DFT results

[r²SCAN] Ta2NbW3C6 [Cm], neutral W vacancy (site 3 of 3), 24-atom cell: N(E) within ~0.4 eV of EF = 0.433 states/eV per atom
[optB88-vdW] Nb3Au2 [I4/mmm], Sn substituting for Au, 1 in 10: N(E) within ~0.4 eV of EF = 0.617 states/eV per atom